Calculated properties

## bare Cu(111), reaction [C3H3N2]* + Ru(tmm)(CO)3 → [C3H3N2]Ru(tmm)(CO)2* + CO (Ru(tmm)(CO)3 = tricarbonyl(trimethylenemethane)ruthenium) at a full inhibitor layer of imidazole (bound by imidazole → C3H3N2* + ½ H2; 6.1 per nm²), less one molecule per cell,, 1.48 nm² cell
r²SCAN+rVV10 results
remark: a spectator ligand has slipped on or left its metal; an unconfirmed saddle
Bader charge of the reacting N atom at the transition state: -1.28 e
Bader charge of the reacting Ru atom at the transition state: 0.90 e
Bader charge of the reacting C atom at the transition state: 0.88 e

## (101) face of α-cristobalite (SiO2) bearing 4.9 chlorine atoms per square nanometer, (cyclopentadienyl)tris(dimethylamido)hafnium adsorbed, 1.63 nm² supercell
r²SCAN+rVV10 results
change in the cell's dipole moment on adsorption (positive if its positive end points outward): 0.04 e Å
zero-point correction to the adsorption energy: 0.03 eV
harmonic entropy of adsorption (250 °C, 1 bar): -199 J/(mol K)

## Ru (0001), bare, tricarbonyl(trimethylenemethane)ruthenium adsorbed on a full inhibitor layer of 1-hexene (bound by BuCHCH2 → C6H11* + ½ H2; 4.4 per nm²), 1.57 nm² supercell
r²SCAN+rVV10 results
shortest distance from the molecule's H to an inhibitor's H: 2.16 Å
height of the precursor's Ru above the undisturbed layer's top heavy atom: 1.0 Å
net Bader charge of the adsorbed molecule: -0.01 e

## clean TiN(100), reaction [C5H4N]* + Mo(cht)(CO)3 → [C5H4N]Mo(cht)(CO)2* + CO (Mo(cht)(CO)3 = tricarbonyl(cycloheptatriene)molybdenum) at a full inhibitor layer of pyridine (bound by pyridine → C5H4N* + ½ H2; 4.5 per nm²), less one molecule per cell,, 1.78 nm² supercell
r²SCAN+rVV10 results
remark: not checked against measurements; a spectator ligand has slipped on or left its metal; its electronic state is in doubt
activation barrier (from the adsorbed state): 2.76 eV

## W (110), bare, reaction Mo(cht)(CO)3 → C10H7MoO3* + H* (by C-H scission; Mo(cht)(CO)3 = tricarbonyl(cycloheptatriene)molybdenum) at a full inhibitor layer of aniline (bound by aniline → C6H6N* + ½ H2; 2.7 per nm²), 1.48 nm² supercell
rev-vdW-DF2//r²SCAN+rVV10 results
remark: not checked against measurements
reaction energy (from the separated reactants to the adsorbed products): 0.20 eV

## a-HfO2 with an OH site density of 6.7 sites/nm², tetrakis(dimethylamido)hafnium adsorbed on a full inhibitor layer of p-toluidine (bound by toluidine + OH* → C7H8N* + H2O; 4.2 per nm²), less one molecule per cell,, 1.19 nm² supercell
r²SCAN+rVV10 results
remark: not checked against measurements; one patch of a glass that a learned potential made
molecular adsorption energy (negative if bound): -0.95 eV

## bare Pt(111), tris(acetylacetonato)ruthenium adsorbed, 1.67 nm² cell
RPBE//r²SCAN+rVV10 results
remark: not checked against measurements; its electronic state is in doubt; the adsorbed molecule has a nearly broken bond
molecular adsorption energy (negative if bound): 1.84 eV

## β-Si3N4(0001) with 6.0 Si-H/nm² and 6.0 NH/nm², reaction Ru(dmbd)(CO)3 → Ru(dmbd)(CO)2* + CO (Ru(dmbd)(CO)3 = tricarbonyl(2,3-dimethylbutadiene)ruthenium), 10 Pa gas pressure, 1.50 nm² cell
transition-state theory on HSE06-D3(BJ)//r²SCAN+rVV10 results
remark: r2SCAN+rVV10 missed its lab check on sticking probabilities
log10 of the net rate per site in s⁻¹, ignoring competing reactions (150 °C): -17.3
log10 of the net rate per site in s⁻¹, ignoring competing reactions (250 °C): -14.0
log10 of the net rate per site in s⁻¹, ignoring competing reactions (350 °C): -11.7
log10 of the net rate per site in s⁻¹, ignoring competing reactions (450 °C): -10.1

## Si(100)-(2×1) with one Si–NH2 and one Si–H per dimer and all Si–NH2 sites along the same edge of the row, reaction N-H* + RuCp2 → N-Ru(C5H5)* + CpH (RuCp2 = bis(cyclopentadienyl)ruthenium), 1.18 nm² supercell
HSE06-D3(BJ)//r²SCAN+rVV10 results
remark: not checked against measurements
reaction energy (from the separated reactants to the adsorbed products): 1.20 eV
reaction energy (from the separated reactants to the separated products): 2.55 eV
reaction energy (from the separated reactants to the separated products, with the surface annealed): 1.65 eV
desorption energy of the gaseous product: 1.35 eV

## Mo(110) with a (2×1) array of threefold-coordinated O adatoms at a coverage of 0.5 ML, reaction Hf(NMe2)4 → C8H23HfN4* + H* (by C-H scission, on the surface's metal atoms; Hf(NMe2)4 = tetrakis(dimethylamido)hafnium) at a full inhibitor layer of butanethiol (bound by BuSH → C4H9S* + ½ H2; 5.0 per nm²), less one molecule per cell,, 1.82 nm² supercell
r²SCAN+rVV10 results
remark: an unconfirmed saddle; the inhibitors move aside, over an unknown barrier; the reference layer relaxed to a lower form
Bader charge of the reacting Mo atom at the transition state: 0.71 e
Bader charge of the reacting C atom at the transition state: 0.57 e
Bader charge of the reacting H atom at the transition state: -0.33 e

## model ruthenium native oxide, disordered RuO2 on Ru(0001), OH density 3.8 per nm², reaction RuCpEt(CO)2 → Ru(C5H5)(CO)2* + Et* (RuCpEt(CO)2 = dicarbonyl(cyclopentadienyl)(ethyl)ruthenium), 10 Pa gas pressure, 1.57 nm² cell
transition-state theory on optB88-vdW//r²SCAN+rVV10 results
remark: r2SCAN+rVV10 missed its lab check on sticking probabilities; its electronic state is in doubt; one patch of a glass that a learned potential made; the product can fall back, so it assumes a further step that takes 1 s; with estimated vibrations
log10 of the net rate per site in s⁻¹, ignoring competing reactions (150 °C): -11.6
log10 of the net rate per site in s⁻¹, ignoring competing reactions (250 °C): -12.2
log10 of the net rate per site in s⁻¹, ignoring competing reactions (350 °C): -12.6
log10 of the net rate per site in s⁻¹, ignoring competing reactions (450 °C): -12.9

## Si0.5Ge0.5(100) with Si-OH and Ge-H on every dimer, zigzagging between the two sides of the row, reaction Mo(CO)6 → Mo(CO)5* + CO, 1.22 nm² supercell
optB88-vdW//r²SCAN+rVV10 results
remark: not checked against measurements; one random arrangement of the alloy
reaction energy (from the separated reactants to the adsorbed products): 0.03 eV
reaction energy (from the separated reactants to the separated products): 0.30 eV
desorption energy of the gaseous product: 0.27 eV

## a-Al2O3 with an OH site density of 7.2 sites/nm², reaction [C7H5O2]* + MoCl5 → Cl* + [C7H5O2]MoCl4* at a full inhibitor layer of benzoic acid (bound by PhCOOH + OH* → C7H5O2* + H2O; 4.5 per nm²), less one molecule per cell,, 10 Pa gas pressure, 1.11 nm² cell
transition-state theory on HSE06-D3(BJ)//r²SCAN+rVV10 results
remark: not checked against measurements; from a constrained structure, not a true saddle; one patch of a glass that a learned potential made; the slab has a lower form; with estimated vibrations
log10 of the rate constant of the reaction from the adsorbed state in s⁻¹ (400 °C): -5.8

## OH-covered wurtzite CoO(0001) (5.7 bridging OH/nm²) as a model for the native oxide on Co, reaction [C4H9S]* + MoCl5 → Cl* + [C4H9S]MoCl4 at a full inhibitor layer of butanethiol (bound by BuSH + OH* → C4H9S* + H2O; 5.7 per nm²), 10 Pa gas pressure, 1.40 nm² cell
transition-state theory on rev-vdW-DF2//r²SCAN+rVV10 results
remark: not checked against measurements; from a constrained structure, not a true saddle; its electronic state is in doubt; the top may be a constrained point on the way into the layer; this method nearly closes the oxide's gap; with estimated vibrations
log10 of the rate constant of the reaction from the adsorbed state in s⁻¹ (400 °C): -7.3
log10 of the reaction probability per collision (400 °C): -19.6

## OH-terminated a-Ta2O5 (4.7 groups/nm²) following O–H* + Mo[NC(CH3)3]2[N(CH3)2]2(g) → O–Mo[NC(CH3)3]2[N(CH3)2]* + HN(CH3)2(g), reaction Mo(NtBu)2(NMe2)* + H2 → MoH(NtBu)2* + HNMe2, 1.27 nm² supercell
optB88-vdW//r²SCAN+rVV10 results
remark: not checked against measurements; one patch of a glass that a learned potential made; the reference surface relaxed to a lower form; the slab has a lower form
activation barrier (from the adsorbed state): 1.14 eV
transition-state energy (relative to the separated reactants): 1.07 eV
reaction energy (from the separated reactants to the adsorbed products): -0.38 eV
reaction energy (from the separated reactants to the separated products): 0.96 eV
desorption energy of the gaseous product: 1.35 eV

## clean distorted cubic-phase TaN(100), reaction Ru(EtCp)(NC4H4) → Ru(EtCp)* + NC4H4* (Ru(EtCp)(NC4H4) = (ethylcyclopentadienyl)(pyrrolyl)ruthenium), 1.54 nm² supercell
optB88-vdW//r²SCAN+rVV10 results
remark: not checked against measurements; a structure isn't fully relaxed; its electronic state is in doubt; the ideal slab's distortion is peculiar to this cell
reaction energy (from the separated reactants to the adsorbed products): -3.50 eV